First-principles data

Within PBEsol, for the best-conducting or the mean polarisation, the zirconium platinum phosphide ZrPtP (space group No. 187) (wavelength: 633, thickness: 10) (remark: above a zero of ε1 at 1.48 eV that is too damped to count) is found to have an energy of the first plasmon for the polarisation of highest conductivity or averaged over polarisations of 18.80 eV.
SrAl6Si4 (space group R-3c) was studied in r2SCAN, for the best-conducting or the mean polarisation, where its energy of the first plasmon for the polarisation of highest conductivity or averaged over polarisations equals 15.34 eV.
Within PBEsol, for the best-conducting or the mean polarisation, HfSiTe (space group P4/nmm) (wavelength: 633, thickness: 10) (remark: above a zero of ε1 at 1.27 eV that is too damped to count) is found to have an energy of the first plasmon for the polarisation of highest conductivity or averaged over polarisations of 18.12 eV.
Within r2SCAN+rVV10, for the best-conducting or the mean polarisation, the thallium cadmium indium telluride Tl2CdInTe5 (space group No. 44) (remark: above a zero of ε1 at 1.66 eV that is too damped to count) is found to have an energy of the first plasmon for the polarisation of highest conductivity or averaged over polarisations of 12.75 eV.
SrIr2B2 (space group Fddd) was studied in r2SCAN, for the best-conducting or the mean polarisation, where its energy of the first plasmon for the polarisation of highest conductivity or averaged over polarisations equals 15.57 eV.
Within r2SCAN, for the best-conducting or the mean polarisation, the magnesium copper tin antimonide Mg11Cu8Sn5Sb6 (space group No. 5) (wavelength: 555, thickness: 10) (remark: above a zero of ε1 at 1.78 eV that is too damped to count) is found to have an energy of the first plasmon for the polarisation of highest conductivity or averaged over polarisations of 15.12 eV.
the palladium germanide PdGe2 (space group No. 205) was studied in r2SCAN, for the best-conducting or the mean polarisation, where its energy of the first plasmon for the polarisation of highest conductivity or averaged over polarisations equals 17.69 eV.
Within r2SCAN, for the best-conducting or the mean polarisation, the tantalum tungsten telluride TaW2Te6 (space group No. 8) (wavelength: 633, thickness: 10) is found to have an energy of the first plasmon for the polarisation of highest conductivity or averaged over polarisations of 0.63 eV.
the sodium barium nickel germanide Na3BaNiGe (space group No. 129) was studied in r2SCAN, for the best-conducting or the mean polarisation, where its energy of the first plasmon for the polarisation of highest conductivity or averaged over polarisations equals 4.45 eV.
the gallium lead silicide Ga6PbSi4 (space group No. 167) was studied in r2SCAN, for the best-conducting or the mean polarisation, where its energy of the first plasmon for the polarisation of highest conductivity or averaged over polarisations equals 15.03 eV.
Within r2SCAN, for the best-conducting or the mean polarisation, the Mg-Hg-Cd compound MgHgCd (space group No. 38) is found to have an energy of the first plasmon for the polarisation of highest conductivity or averaged over polarisations of 8.55 eV.
Within r2SCAN, for the best-conducting or the mean polarisation, the Mg-Pd-In compound MgPdIn (space group No. 216) is found to have an energy of the first plasmon for the polarisation of highest conductivity or averaged over polarisations of 7.14 eV.